Calculated properties

[transition-state theory on r2SCAN+rVV10] OH/H-terminated Ge(100)-(2×1), one of each per dimer, with all OH groups on the same side of the dimer row, reaction O-H* + SiH3(NiPr2) → O-SiH3* + HNiPr2 (first ligand exchange), in-plane supercell area 1.28 nm² (remark: this method missed its lab check on barriers; a higher saddle may lie on the way): common logarithm of the rate constant in s⁻¹ for the adsorbed reactant to cross the barrier at 100 °C = 5.2, common logarithm of the rate constant in s⁻¹ for the adsorbed reactant to cross the barrier at 200 °C = 6.7, common logarithm of the rate constant in s⁻¹ for the adsorbed reactant to cross the barrier at 300 °C = 7.6, common logarithm of the rate constant in s⁻¹ for the adsorbed reactant to cross the barrier at 400 °C = 8.2
[transition-state theory on rev-vdW-DF2//r2SCAN+rVV10] clean Si(001)-2×1, reaction Ge2H6(g) → Ge2H5* + H* (dissociative adsorption) at the two atoms of one dimer (bare Ge and bare Ge), 2.36 nm² cell (remark: r2SCAN+rVV10 missed its lab check on barriers; a barrierless path may exist): common logarithm of the rate constant in s⁻¹ for the adsorbed reactant to cross the barrier at 800 °C = 9.2, common logarithm of the rate constant in s⁻¹ for the adsorbed reactant to cross the barrier at 1000 °C = 9.6
[transition-state theory on ωB97M-V//r2SCAN+rVV10] otherwise clean GaN(10-10), reaction CH3* + H* → CH4(g) (recombinative desorption) at two bonded surface atoms (Ga-CH3 and N-H), 1.32 nm² cell (remark: r2SCAN+rVV10 missed its lab check on barriers): base-10 logarithm of the barrier-crossing rate constant in s⁻¹ at 700 °C = -0.1, base-10 logarithm of the barrier-crossing rate constant in s⁻¹ at 900 °C = 2.1, base-10 logarithm of the barrier-crossing rate constant in s⁻¹ at 1100 °C = 3.7
[transition-state theory on rev-vdW-DF2//r2SCAN+rVV10] otherwise clean Si(001)-(2×1) surface, reaction PCl2* → PCl* + Cl* (decomposition of an adsorbed fragment; the group's Cl moves to a surface Si atom that is two bonds from its site, and its P atom bonds to a surface Si atom that is two bonds from its site) at the two atoms of one dimer (Si-PCl2 and Si-Cl), in-plane supercell area 2.36 nm² (remark: r2SCAN+rVV10 missed its lab check on barriers; a bare dimer is flat rather than buckled in some state): base-10 logarithm of the barrier-crossing rate constant in s⁻¹ at 400 °C = 11.3, base-10 logarithm of the barrier-crossing rate constant in s⁻¹ at 600 °C = 11.6, base-10 logarithm of the barrier-crossing rate constant in s⁻¹ at 800 °C = 11.8, base-10 logarithm of the barrier-crossing rate constant in s⁻¹ at 1000 °C = 11.9